First-principles data

[HSE06 hybrid DFT] CdZrIrNi (F-43m): theoretical VBM–CBM gap = 0.00 eV
[HSE06+D3(BJ)] Cu2Si2S3O3 (Pmm2) (remark: doubtful): frequency of the highest optical mode at Γ in the computed cell = 1014 cm⁻¹
[r2SCAN meta-GGA] KBaTa2O6 (Fm-3m): formation energy from the elements = -3.07 eV/atom
[DFT (PBEsol)] Al3BiSb2O6 (C2/m): bulk modulus B = 150 GPa
[PET-OMat-S (machine-learned potential)] PbSiGe4 (Cc): atomic volume = 25.9 Å³/atom
[r2SCAN meta-GGA] GeSi2 (P-3m1), -3% biaxial strain in the (0001) plane: lattice strain Δd/d0 of the (0001) planes = 1.216 %
[HSE06 hybrid DFT] RuPtCuAl (Pmmm): atomic volume = 13.3 Å³/atom
[DFT-LDA] Sb2AsP9 (P1): electronic density of states near the Fermi level (within about 0.4 eV) = 0.220 states/eV per atom
[PBE0-1/3] AlBP2 (P3m1), uniaxial ε_[1-100] = +1.5%, ε⊥ = 0: theoretical VBM–CBM gap = 2.35 eV
[DFT-LDA] Si5C (P3m1), +1.6% (0001) biaxial strain, out-of-plane dimension fixed: electronic density of states near the Fermi level (within about 0.2 eV) = 0.121 states/eV per atom, energy difference ΔE with respect to the unstrained lattice = 5.468 meV per atom, mean biaxial stress (tension positive) = 3.390 GPa
[vdW-DF3-opt2] BaLaZn2Sn2 (P-3m1): electronic density of states near the Fermi level (within about 0.2 eV) = 0.486 states/eV per atom
[r2SCAN+rVV10] CrMoNi8 (P4/m): formation energy from the elements = 0.03 eV/atom
[DD-RSH-CAM] BaCaAg2Te2F2 (P4mm): theoretical direct gap Eg,dir = 2.669 eV
[optB88-vdW] Zr3S4Te2 (P3m1), -3% (0001) biaxial strain, out-of-plane dimension fixed: theoretical VBM–CBM gap = 0.00 eV
[PET-OMat-S (machine-learned potential)] YSc2Pt6Pd3 (C2/m): bulk modulus B = 167 GPa
[HSE06 hybrid DFT] NaAu3SnTe4 (P-43m) (remark: doubtful: it includes the strain energy of another functional's geometry): formation energy from the elements = -0.09 eV/atom
[DFT (PBEsol)] Sr2AuAs (R3m): bulk modulus B = 32 GPa
[vdW-DF-cx] Y2Co2RhSi (C2/m) (remark: doubtful: it includes the strain energy of another functional's geometry): formation energy from the elements = -0.64 eV/atom
[AK13] SrCaMgTe3 (C2/c): ε∞ (isotropic average) = 5.529, zero-frequency electronic refractive index (directional average) = 2.352
[DFT (PBEsol)] Pb4SnSTe4 (R-3m): theoretical direct gap Eg,dir = 0.353 eV
[MACE-MPA-0 (machine-learned potential)] W3Fe5 (P4/mmm): atomic volume = 13.0 Å³/atom
[DFT (PBEsol)] YLuH4 (P4/mmm), 1/1 SL: directionally averaged resistivity–mean free path product = 14.46 10⁻¹⁶ Ω m², ρλ perpendicular to the c-axis = 14.34 10⁻¹⁶ Ω m², ρ × λ parallel to the c axis = 14.70 10⁻¹⁶ Ω m², VRH Poisson's ratio = 0.244, longitudinal sound speed in the polycrystalline material = 4.951 km s⁻¹, polycrystalline transverse sound velocity = 2.880 km s⁻¹
[r2SCAN meta-GGA] Co2ZnSn (Fm-3m), +2.4% (110) biaxial strain, out-of-plane dimension fixed: lowest zone-centre optic mode frequency (negative when imaginary) = 148.0 cm⁻¹
[HSE06 hybrid DFT] Ni3SnN (Pm-3m), +3% (111) biaxial strain, out-of-plane dimension fixed (remark: without LO-TO splitting): highest-frequency Γ mode without LO–TO splitting = 476 cm⁻¹